crystal & symmetry & case & theory & atomic magnetic moment of tungsten [μB] \\
\hline
Rh & Fm-3m & solute W on the (111) surface, unreconstructed, with the B step (close-packed, with a triangular microfacet), on the vicinal (332) surface with terraces 12.3 Å wide, one W per 8.0 Å of step, with W in place of a top-layer Rh atom in the terrace's middle & PBEsol & 0.0 \\